DFT results

crystal	space group	case	method	result
ScCrW₄	Cm, No. 8	-	DFT (LDA)	N(E) within ~0.2 eV of EF 0.729 states/eV per atom
Fe₂CoNi	P4/mmm, No. 123	ε_biax = -1.5% in the (110) plane	DFT (LDA)	N(E) within ~0.2 eV of EF 1.119 states/eV per atom; mean Fermi velocity ⟨vF⟩ 2.535 10⁵ m/s; spin polarization near the Fermi level -73.43 %; highest spin magnetic moment among all atomic sites 2.775 μ_B